## Ca2LuSbO6 [R-3, rhombohedral]
r2SCAN results
magnitude of the Lu quadrupole coupling constant: 935 MHz
highest-frequency Lu NQR line: 200 MHz
zz component of the Sb electric-field-gradient tensor in its principal axis system: -1.16 ×10²¹ V/m²
electric field gradient asymmetry η at the antimony nucleus: 0.00
magnitude of the Sb quadrupole coupling constant: 15.2 MHz
highest-frequency Sb NQR line: 4.57 MHz

## Na2In2Te3Se [C2, monoclinic]
r2SCAN+rVV10 results
magnitude of the In quadrupole coupling constant: 94.1 MHz
highest-frequency In NQR line: 15.7 MHz
zz component of the Se electric-field-gradient tensor in its principal axis system: -22.8 ×10²¹ V/m²
electric field gradient asymmetry η at the selenium nucleus: 0.71

## Cs3RbMn2Cl9 [P-3m1, trigonal]
r2SCAN+U+rVV10 results
magnitude of the Mn quadrupole coupling constant: 6.68 MHz
highest-frequency Mn NQR line: 2.00 MHz

## Cu2ScSb2O4Se2 [I4/mmm, tetragonal]
r2SCAN+rVV10 results
magnitude of the Sc quadrupole coupling constant: 1.74 MHz
highest-frequency Sc NQR line: 0.373 MHz
zz component of the Sb electric-field-gradient tensor in its principal axis system: -19.1 ×10²¹ V/m²
electric field gradient asymmetry η at the antimony nucleus: 0.00
magnitude of the Sb quadrupole coupling constant: 250 MHz
highest-frequency Sb NQR line: 75.1 MHz

## Ti5CoAs2 [I4/mcm, tetragonal]
r2SCAN results
magnitude of the As quadrupole coupling constant: 69.7 MHz
highest-frequency As NQR line: 39.7 MHz

## TaRu2Rh [P4/mmm, tetragonal]
r2SCAN results
magnitude of the Ru quadrupole coupling constant: 14.9 MHz
highest-frequency Ru NQR line: 4.42 MHz
zz component of the Rh electric-field-gradient tensor in its principal axis system: -3.36 ×10²¹ V/m²
electric field gradient asymmetry η at the rhodium nucleus: 0.00

## EuNb2V2O11 [R-3m, rhombohedral]
r2SCAN results
magnitude of the Nb quadrupole coupling constant: 8.26 MHz
highest-frequency Nb NQR line: 1.38 MHz
zz component of the V electric-field-gradient tensor in its principal axis system: 0.53 ×10²¹ V/m²
electric field gradient asymmetry η at the vanadium nucleus: 0.05
magnitude of the V quadrupole coupling constant: 0.661 MHz
highest-frequency V NQR line: 0.142 MHz

## BaSc2As2O [P4/mmm]
r2SCAN results
magnitude of the Sc quadrupole coupling constant: 21.4 MHz
highest-frequency Sc NQR line: 4.31 MHz
zz component of the As electric-field-gradient tensor in its principal axis system: 2.37 ×10²¹ V/m²
electric field gradient asymmetry η at the arsenic nucleus: 0.00
magnitude of the As quadrupole coupling constant: 17.8 MHz
highest-frequency As NQR line: 8.90 MHz

## RbBS2O8 [P4/ncc]
r2SCAN results
magnitude of the B quadrupole coupling constant: 0.172 MHz
highest-frequency B NQR line: 0.086 MHz
zz component of the S electric-field-gradient tensor in its principal axis system: -7.00 ×10²¹ V/m²
electric field gradient asymmetry η at the sulfur nucleus: 0.79
magnitude of the S quadrupole coupling constant: 11.7 MHz
highest-frequency S NQR line: 6.45 MHz

## CsRbGeBr4 [I4mm, tetragonal]
r2SCAN+rVV10 results
magnitude of the Rb quadrupole coupling constant: 4.61 MHz
highest-frequency Rb NQR line: 2.31 MHz
zz component of the Ge electric-field-gradient tensor in its principal axis system: 0.64 ×10²¹ V/m²
electric field gradient asymmetry η at the germanium nucleus: 0.00
magnitude of the Ge quadrupole coupling constant: 3.04 MHz
highest-frequency Ge NQR line: 0.506 MHz

## Y3AsS2 [Immm, orthorhombic]
r2SCAN results
magnitude of the S quadrupole coupling constant: 0.550 MHz
highest-frequency S NQR line: 0.305 MHz

## KSrZnF6 [Imma]
r2SCAN results
magnitude of the Sr quadrupole coupling constant: 54.1 MHz
highest-frequency Sr NQR line: 9.01 MHz
zz component of the Zn electric-field-gradient tensor in its principal axis system: -8.06 ×10²¹ V/m²
electric field gradient asymmetry η at the zinc nucleus: 0.01
magnitude of the Zn quadrupole coupling constant: 23.8 MHz
highest-frequency Zn NQR line: 7.13 MHz

## Rb2CmNb2O7 [Cmcm, orthorhombic]
r2SCAN results
magnitude of the Nb quadrupole coupling constant: 25.1 MHz
highest-frequency Nb NQR line: 4.13 MHz

## SrCaCu4 [Immm, orthorhombic]
r2SCAN results
magnitude of the Ca quadrupole coupling constant: 1.20 MHz
highest-frequency Ca NQR line: 0.257 MHz
zz component of the Cu electric-field-gradient tensor in its principal axis system: 4.16 ×10²¹ V/m²
electric field gradient asymmetry η at the copper nucleus: 0.01
magnitude of the Cu quadrupole coupling constant: 22.1 MHz
highest-frequency Cu NQR line: 11.1 MHz

## RbTlNiCl6 [P312, trigonal]
r2SCAN+U+rVV10 results
magnitude of the Cl quadrupole coupling constant: 23.2 MHz
highest-frequency Cl NQR line: 12.7 MHz

## Cs4ZnSb2 [R-3m]
r2SCAN+rVV10 results
magnitude of the Sb quadrupole coupling constant: 136 MHz
highest-frequency Sb NQR line: 40.7 MHz

## MgTi2 [I4/mmm]
r2SCAN results
magnitude of the Ti quadrupole coupling constant: 5.94 MHz
highest-frequency Ti NQR line: 1.27 MHz

## LaPdAs [P-6m2, hexagonal]
r2SCAN results
magnitude of the As quadrupole coupling constant: 72.2 MHz
highest-frequency As NQR line: 36.1 MHz

## Ca2Pd3GaAl4 [P-4m2, tetragonal]
r2SCAN results
magnitude of the Ga quadrupole coupling constant: 17.3 MHz
highest-frequency Ga NQR line: 8.65 MHz

## MgZnSi2O6 [C2/c, monoclinic]
r2SCAN results
magnitude of the Zn quadrupole coupling constant: 27.9 MHz
highest-frequency Zn NQR line: 8.22 MHz
zz component of the Si electric-field-gradient tensor in its principal axis system: -2.49 ×10²¹ V/m²
electric field gradient asymmetry η at the silicon nucleus: 0.27

## HfNbSi [Pnma, orthorhombic]
r2SCAN results
magnitude of the Nb quadrupole coupling constant: 16.4 MHz
highest-frequency Nb NQR line: 2.57 MHz
zz component of the Si electric-field-gradient tensor in its principal axis system: -1.94 ×10²¹ V/m²
electric field gradient asymmetry η at the silicon nucleus: 0.39

## Ca2Pd6Sb [C2/m, monoclinic]
r2SCAN results
magnitude of the Sb quadrupole coupling constant: 163 MHz
highest-frequency Sb NQR line: 47.2 MHz

## CuCrO2 [C2/m, monoclinic]
r2SCAN+U results
magnitude of the Cr quadrupole coupling constant: 5.36 MHz
highest-frequency Cr NQR line: 2.72 MHz
zz component of the O electric-field-gradient tensor in its principal axis system: 2.71 ×10²¹ V/m²
electric field gradient asymmetry η at the oxygen nucleus: 0.07
magnitude of the O quadrupole coupling constant: 1.67 MHz
highest-frequency O NQR line: 0.502 MHz

## NiIrCuGa [Pmmm, orthorhombic]
r2SCAN results
magnitude of the Cu quadrupole coupling constant: 12.8 MHz
highest-frequency Cu NQR line: 6.94 MHz
zz component of the Ga electric-field-gradient tensor in its principal axis system: 4.92 ×10²¹ V/m²
electric field gradient asymmetry η at the gallium nucleus: 0.08
magnitude of the Ga quadrupole coupling constant: 20.4 MHz
highest-frequency Ga NQR line: 10.2 MHz